rev-vdW-DF2 gives Hf3Te4 (space group R-3m, #166) (-0.75% (0001) biaxial strain) a calculated band gap of 0.0 eV.

PBE+D3(BJ) gives TaPt3S2Se6 (space group Pm) (-2% biaxial strain in the (010) plane) an energy relative to the unstrained structure of 5.895 meV/atom and a mean in-plane stress σ∥ (positive = tensile) of -2.398 GPa.

r2SCAN+rVV10 predicts that ZrSi3C2Ge2 (space group P3m1, #156) (remark: doubtful: it includes the strain energy of another functional's geometry) has an E_form of 0.1 eV atom⁻¹.

PET-OMat-S (machine-learned potential) predicts that HgCd6Te7 (space group R3m, #160) has an E_form of -0.4 eV atom⁻¹.

PBE gives GaIn2ScN4 (space group Cmmm, #65) (+1.2% (001) biaxial strain) (remark: doubtful) a mh* (harmonic average over directions) of 0.459 m_e.

r2SCAN predicts that Na3SbS4 (space group I-43m) has a mh* (harmonic average over directions) of 0.997 m_e.

PET-OMat-S (machine-learned potential) gives Ga3As2Sb (space group Cm) (-0.8% uniaxial strain along [001]) a V/N of 26 Å^3/atom.

PBEsol predicts that Sn3Ge4SeTe6 (space group Cm, #8) (-1% (001) biaxial strain) has a V/N of 27 Å^3/atom.

PBEsol gives MoBC (space group P-6m2) a mean density of states in a window of roughly ±0.2 eV centred on EF of 0.489 states/eV per atom and a mean carrier speed at the Fermi energy of 5.605 10⁵ m/s.

PBE predicts that a free-standing 2D crystal of FeMnBr4 (uniaxially strained in-plane by +2%, normal to a shortest lattice vector) has a Fermi-level density of states of 0.773 states/eV per atom, an electron spin polarization in an energy window around EF of -100 % and a maximum atom-resolved spin moment of 4.429 Bohr magnetons.

PBEsol gives AuPtFe6 (space group P4/mmm, #123) (uniaxially strained by +1.5% along [110]) a mean transverse strain ε_trans of -0.523 %.

PBE0@PBE predicts that Ag2YInTe4 (space group I-4) has a calculated lowest direct bandgap of 2.592 eV.